Compound, Case, Theory, Remark, Reaction threshold energy from thermochemistry at 0 K [eV]
gas-phase dissociative electron attachment e⁻ + Co(C2Me2)(CO)(NO) → Co(CO)(NO)⁻ + MeC≡CMe, C2Me2: 2-butyne, ωB97M-V//ωB97X-D3(BJ), not checked against measurements; spin-contaminated, 0.02
electron-attachment-induced fragmentation of vapor-phase AsH(CF3) into As(CF3)⁻ and neutral H, -, PBE0-D3(BJ)//ωB97X-D3(BJ), not checked against measurements, 1.19